N$_{4}$Nb$_{3}$O$_{2}$Rb (C2/m, No. 12) by r2SCAN+rVV10 => volume 15.2 Å³/atom